According to r²SCAN, NbZrV2Si4 (No. 25) (remark: doubtful: it includes the strain energy of another functional's geometry) has a formation energy of -0.35 eV per atom.